Simulation summary

compound & space group & system & functional & remark & result \\
\hline
FeCo$_{14}$Ge & P4/mmm & neutral O interstitial, simulation box of 32 atoms & HSE03 & - & total magnetization of the cell 56.66 Bohr magnetons; highest spin magnetic moment among all atomic sites 3.282 Bohr magnetons \\
Hf$_{2}$NbCr$_{2}$C$_{5}$ & R3m & neutral Nb-on-Hf antisite (site 1 of 2), simulation box of 40 atoms & r2SCAN & doubtful: the cells may differ in a second way, such as a distortion that only some of them made, so their differences needn't come from the stated change & total magnetization of the cell 14.23 Bohr magnetons \\
CaAl$_{2}$O$_{4}$ & P2$_{1}$/m & substitutional Hf impurity at the Al site (site 2 of 2), 1/8 substitution & vdW-DF2 & - & total magnetization of the cell 1 Bohr magnetons; highest spin magnetic moment among all atomic sites 0.140 Bohr magnetons \\
Mg$_{2}$HfSnO$_{6}$ & R3 & neutral Sn vacancy, simulation box of 40 atoms & r2SCAN+rVV10 & - & total magnetization of the cell 4 Bohr magnetons; highest spin magnetic moment among all atomic sites 0.732 Bohr magnetons \\
CrPt$_{2}$Pd & P4/mmm & substitutional Mn impurity at the Cr site, 1/8 substitution & HSE06 & doubtful & total magnetization of the cell 23.05 Bohr magnetons \\
rutile-type SiO$_{2}$ & - & substitutional Re impurity at the Si site, 1/16 substitution & PBEsol & - & total magnetization of the cell 1 Bohr magnetons; highest spin magnetic moment among all atomic sites 0.500 Bohr magnetons \\
Mg$_{2}$ZnBN$_{3}$ & P6$_{3}$/mmc & substitutional Li impurity at the Zn site, 1/6 substitution & r2SCAN & doubtful: the moment doesn't fit the electron count, so bands are partly filled on this k-mesh & total magnetization of the cell 0.680 Bohr magnetons; highest spin magnetic moment among all atomic sites 0.178 Bohr magnetons \\
ZrGeO$_{4}$ & C2/c & substitutional Ru impurity at the Zr site, 1/4 substitution & r2SCAN & - & total magnetization of the cell 2 Bohr magnetons; highest spin magnetic moment among all atomic sites 1.552 Bohr magnetons \\
Mg4CdZnS6 & P2/m & Ag substituting for Cd, 1 in 4 & TM & - & total magnetization of the cell 0.993 Bohr magnetons; highest spin magnetic moment among all atomic sites 0.227 Bohr magnetons \\
hexagonal InGaO3 & P63/mmc & V substituting for Ga, 1 in 6 & MS1 & - & total magnetization of the cell 2 Bohr magnetons; highest spin magnetic moment among all atomic sites 1.827 Bohr magnetons \\
fergusonite LaNbO$_{4}$ & C2/c & substitutional Pd impurity at the Nb site, 1/4 substitution & HLE17 & - & total magnetization of the cell 1.006 Bohr magnetons; highest spin magnetic moment among all atomic sites 0.233 Bohr magnetons \\
BaCo2P2O8 & R-3 & neutral Co vacancy, 52-atom cell & r2SCAN+rVV10 & - & total magnetization of the cell 23 Bohr magnetons; highest spin magnetic moment among all atomic sites 2.816 Bohr magnetons \\
InAl$_{2}$As$_{2}$Sb & P3m1 & neutral Sb vacancy (next to 4 In), simulation box of 48 atoms & HSEsol & doubtful & total magnetization of the cell 0.000 Bohr magnetons; highest spin magnetic moment among all atomic sites 0.001 Bohr magnetons \\
ordered Mg$_{0.25}$Cd$_{0.75}$S$_{0.375}$Se$_{0.625}$ & Cm & substitutional Au impurity at the Mg site (site 1 of 2), 1/4 substitution & LDA & doubtful: the moment doesn't fit the electron count, so bands are partly filled on this k-mesh & total magnetization of the cell 0.556 Bohr magnetons; highest spin magnetic moment among all atomic sites 0.126 Bohr magnetons \\
MgSc$_{2}$HfO$_{6}$ & R3 & substitutional In impurity at the Hf site, 1/4 substitution & r2SCAN & - & total magnetization of the cell 1 Bohr magnetons; highest spin magnetic moment among all atomic sites 0.132 Bohr magnetons \\
In$_{2}$Al$_{5}$As$_{6}$Sb & Cm & neutral As vacancy (site 1 of 6), simulation box of 42 atoms & LDA & doubtful: the moment doesn't fit the electron count, so bands are partly filled on this k-mesh & total magnetization of the cell 0.601 Bohr magnetons; highest spin magnetic moment among all atomic sites 0.140 Bohr magnetons \\
Fe3O4 & Cmcm & Os substituting for Fe (site 1 of 2), 1 in 18 & HSE06 & not the ground state; doubtful & total magnetization of the cell 76 Bohr magnetons; highest spin magnetic moment among all atomic sites 4.129 Bohr magnetons \\
LiBaP & P-6m2 & substitutional Sc impurity at the Ba site, 1/8 substitution & optB88-vdW & doubtful: the moment doesn't fit the electron count, so bands are partly filled on this k-mesh & total magnetization of the cell 0.889 Bohr magnetons; highest spin magnetic moment among all atomic sites 0.332 Bohr magnetons \\
Mg$_{2}$CdSe$_{3}$ & Cc & substitutional P impurity at the Se site (site 2 of 3), 1/18 substitution & r2SCAN+rVV10 & - & total magnetization of the cell 1 Bohr magnetons; highest spin magnetic moment among all atomic sites 0.451 Bohr magnetons \\
wurtzite ZnS & - & substitutional Ni impurity at the Zn site, 1/18 substitution & PBEsol & - & total magnetization of the cell 2 Bohr magnetons; highest spin magnetic moment among all atomic sites 1.160 Bohr magnetons \\
Mn$_{3}$PtS$_{8}$ & R-3m & neutral S vacancy (next to 2 Mn and 1 Pt), simulation box of 24 atoms & rVV10 & doubtful: the moment doesn't fit the electron count, so bands are partly filled on this k-mesh & total magnetization of the cell 17.77 Bohr magnetons; highest spin magnetic moment among all atomic sites 2.976 Bohr magnetons \\
ZnSeO$_{3}$ & Pnma & substitutional P impurity at the O site (1-fold site), 4.17% P doping & PBEsol & - & total magnetization of the cell 1 Bohr magnetons; highest spin magnetic moment among all atomic sites 0.373 Bohr magnetons \\
Rb$_{2}$GeAs$_{2}$ & Ibam & neutral As vacancy, simulation box of 30 atoms & r2SCAN+D3(BJ) & - & total magnetization of the cell 1 Bohr magnetons; highest spin magnetic moment among all atomic sites 0.170 Bohr magnetons \\
MgIn2O4 & Imma & Cu substituting for Mg, 1 in 4 & PBEsol & - & total magnetization of the cell 1.074 Bohr magnetons; highest spin magnetic moment among all atomic sites 0.658 Bohr magnetons \\